DFT results

| compound | case | theory | remark | result |
|---|---|---|---|---|
| SiCl(a) → Cl(a) + Si(a) dissociation step on the Rh(100) facet | - | harmonic transition-state theory on r²SCAN+rVV10//rev-vdW-DF2 | the same calculation in rev-vdW-DF2 missed its lab check on barriers | 200 °C forward rate constant, log10(k/s⁻¹) 3.9; 300 °C forward rate constant, log10(k/s⁻¹) 5.4; 400 °C forward rate constant, log10(k/s⁻¹) 6.4; log10 kb (s⁻¹ per site, unit coverages) at 300 °C 2.4 |
| CH3OH* → CH2OH* + H* on Ir(211) precovered with 1.8 CH2CHCH2/nm² | 1.09 nm² surface supercell | harmonic transition-state theory on RPBE//rev-vdW-DF2 | - | 200 °C forward rate constant, log10(k/s⁻¹) 7.3; 300 °C forward rate constant, log10(k/s⁻¹) 8.2; 400 °C forward rate constant, log10(k/s⁻¹) 8.9; log10 kb (s⁻¹ per site, unit coverages) at 300 °C 2.9 |
| CH3CH(CH3)OH* → CH3CH(CH3)O* + H* on Ru(0001) precovered with 5.9 Cl/nm² | 1.02 nm² surface supercell | harmonic transition-state theory on rev-vdW-DF2 | this method missed its lab check on clean surfaces' barriers; may be too fast, as any rise to the separated fragments isn't counted | 200 °C forward rate constant, log10(k/s⁻¹) 4.3; 300 °C forward rate constant, log10(k/s⁻¹) 5.8; 400 °C forward rate constant, log10(k/s⁻¹) 6.9 |
| the reaction CH3OH* → CH3O* + H* on Mo(321) precovered with 6.3 Br per nm² | 1.11 nm² cell | harmonic transition-state theory on optB88-vdW//rev-vdW-DF2 | the same calculation in rev-vdW-DF2 missed its lab check on clean surfaces' barriers | 200 °C forward rate constant, log10(k/s⁻¹) 10.8; 300 °C forward rate constant, log10(k/s⁻¹) 11.2; 400 °C forward rate constant, log10(k/s⁻¹) 11.5; log10 kb (s⁻¹ per site, unit coverages) at 300 °C -1.5 |
| reaction Al(EtCp)* → Al* + (EtCp)* on Al/Ru-terminated RuAl(110) | - | harmonic transition-state theory on rev-vdW-DF2 | this method missed its lab check on barriers; the barrier may be too low, as DFT didn't follow the whole path; DFT didn't follow the whole path | 200 °C forward rate constant, log10(k/s⁻¹) 7.5; 300 °C forward rate constant, log10(k/s⁻¹) 8.4; 400 °C forward rate constant, log10(k/s⁻¹) 9.0; log10 kb (s⁻¹ per site, unit coverages) at 300 °C 6.3; log10 of the reaction probability per incident gas molecule at 300 °C 0.0 |
| reaction CH3F* → CH3* + F* on Al-terminated D023-ZrAl3(110) | - | harmonic transition-state theory on optB88-vdW//rev-vdW-DF2 | the same calculation in rev-vdW-DF2 missed its lab check on barriers | 200 °C forward rate constant, log10(k/s⁻¹) 9.2; 300 °C forward rate constant, log10(k/s⁻¹) 9.9; 400 °C forward rate constant, log10(k/s⁻¹) 10.4; log10 kb (s⁻¹ per site, unit coverages) at 300 °C -12.2; log10 of the reaction probability per incident gas molecule at 300 °C -2.2 |
| Ti(CH3)2* → Ti(CH2)(CH3)* + H* on the Si/Ti-terminated C54-TiSi2(131) surface (lattice parameters a < b < c) | - | harmonic transition-state theory on RPBE//rev-vdW-DF2 | the barrier may be too low, as DFT didn't follow the whole path | 200 °C forward rate constant, log10(k/s⁻¹) 2.7; 300 °C forward rate constant, log10(k/s⁻¹) 4.5; 400 °C forward rate constant, log10(k/s⁻¹) 5.7; log10 kb (s⁻¹ per site, unit coverages) at 300 °C 9.1 |
| reaction SiH3N(CH3)2* → N(CH3)2* + SiH3* on Ni/Si-terminated NiSi(111) precovered with 2.6 PF3 per nm² | 1.16 nm² surface supercell | harmonic transition-state theory on optB88-vdW//rev-vdW-DF2 | the same calculation in rev-vdW-DF2 missed its lab check on clean surfaces' barriers; the layer rearranges into a higher form than its reference, and a lower one may exist; an adsorbed state may be short-lived; the saddle has no imaginary mode on a rigid slab; may be too fast, as any rise to the separated fragments isn't counted | 200 °C forward rate constant, log10(k/s⁻¹) 11.4; 300 °C forward rate constant, log10(k/s⁻¹) 11.7; 400 °C forward rate constant, log10(k/s⁻¹) 11.9 |